Computed values

Ge₄TeSe₃ (#160), pressurized to 2 GPa by PET-OMAD-S (machine-learned potential) (remark: without LO-TO splitting) => highest zone-center phonon frequency 153 cm-1
Fe7Pt8Ni (Cmmm), at 4 GPa by LDA (VWN) => density of states within about 0.4 eV of the Fermi level 0.967 states/eV per atom, spin polarisation near the Fermi level -24.60 %, largest spin moment on one atom 2.828 μB